Computed values

Formula & Case & Functional & Remark & Thermochemical threshold energy at 0 K [eV] \\
\hline
gas-phase dissociative ionization e⁻ + Si(OMe)3(dmae) → Si(OMe)2(dmae) + OCH3⁺ (rearranged) + 2 e⁻ & dmae: 2-dimethylaminoethoxo & B2GP-PLYP-D3(BJ)//ωB97X-D3(BJ) & not checked against measurements & 12.33 \\